* LaScGeO5 (space group C2/c), barium substituting for lanthanum (BaLa), 1 of 4 replaced: r2SCAN substitutional energy 3.89 eV
* Fe2Co3, thin (0001)-oriented layer, t_film ≈ 8 Å, surface ∥ parent {111}_cubic, outermost Co → Mn: r2SCAN theoretical electronic band gap 0.00 eV
* ordered PbSe0.625Te0.375 (space group C2/m), sulfur substituting for tellurium (STe) (site 1 of 2), 1 of 9 replaced: HSE06 substitutional energy -0.05 eV
* In2GaAs3 (space group Pm): HSE06 theoretical widest gap in the density of states around EF 0.547 eV, theoretical energy gap between occupied and unoccupied states 0.547 eV
* Pb3Sn3S2Se4 (space group P-3m1), (10-10) surface, 3.6 Å film: PBEsol VBM depth below vacuum 4.59 eV
* Rh5NiAl6 (space group Immm): r2SCAN (remark: doubtful: the average over energy may be far from the value at the Fermi level itself, and can even change the other way) density of states within about 0.4 eV of the Fermi energy 0.380 states/eV per atom
* Ba5Zn4Ga (space group P4/mmm), (101) surface, 11.7 Å film: MACE-MPA-0 (machine-learned potential) surface energy γ 0.48 J m-2
* LaPd4Sn2 (space group P42/mnm): r2SCAN+SOC density of states within about 0.4 eV of the Fermi energy 0.555 states/eV per atom
* In4Al2P3As3 (space group R3), neutral P vacancy, 24-atom cell, from the pure elements: r2SCAN defect formation enthalpy ΔHf 3.46 eV
* Zr5Al3N (space group P63/mcm), Ge substituting for Al, 1 in 12: r2SCAN-L (remark: doubtful: it includes the strain energy of another functional's geometry) substitutional energy -1.00 eV
* TiAgF6 (space group P-1): HSE06 (remark: doubtful) theoretical widest gap in the density of states around EF 2.537 eV
* Cu2GeSe3 (space group Cmc2_1), (100) slab, 17.5 Å thick: HSE06 VBM depth below vacuum 5.34 eV
* Pd2Ni6N (space group Fm-3m), (111) slab, 8.4 Å thick: HSE06 (remark: doubtful: it includes the strain energy of another functional's geometry) surface energy γ 1.71 J m-2
* Ni5Zn2As (space group I4/mmm), (100) slab, 5.4 Å thick: r2SCAN+rVV10 surface energy γ 2.07 J m-2
* BaCoO3 (space group Cmcm), (100) slab, 11.4 Å thick: vdW-DF-C09 (remark: doubtful) work function Φ 3.72 eV
* Y3Ni2Si2 (space group Immm), (010) slab, 8.1 Å thick: r2SCAN mean nearest-neighbour distance 2.510 Å, geometric slab thickness excluding atomic radii 6.318 Å, shortest interatomic distance 2.235 Å
* MnFeBr4 (space group R-3m), chlorine substituting for bromine (ClBr) (next to 3 Mn), 1 of 16 replaced: r2SCAN (remark: doubtful: it includes the strain energy of another functional's geometry) substitutional energy -0.70 eV
* Li2Bi2SeS (space group Pm): ωB97X (remark: doubtful: it includes the strain energy of another functional's geometry) mixing enthalpy with respect to P21/m LiBiS and P21/m LiBiSe 3.177 meV atom⁻¹
* Ag7Al (space group P-1), neutral vacancy on the silver sublattice (VAg) (site 4 of 4), 24 atoms per supercell: r2SCAN density of states within about 0.4 eV of the Fermi energy 0.273 states/eV per atom
* Hf4Fe (space group I4/m), (100) surface, 3.8 Å film: LDA magnetic moment 0.33 μ_B/atom
* CaAuInGa (space group C2/m), (100) slab, 5.2 Å thick: r2SCAN (remark: doubtful: it includes the strain energy of another functional's geometry) surface energy γ 0.81 J m-2
* Ta2MoWIr6Co6 (space group Imm2): PBEsol longitudinal wave velocity of the polycrystalline aggregate 5.658 km/s, transverse acoustic velocity vT in polycrystalline form 3.120 km/s, θD from elastic constants 439.3 K
* Sn4Si3Ge5 (space group P3m1): r2SCAN theoretical energy gap between occupied and unoccupied states 0.000 eV
* Al2SbBi (space group I-42d), (110) slab, 13.3 Å thick: TASK VBM depth below vacuum 4.80 eV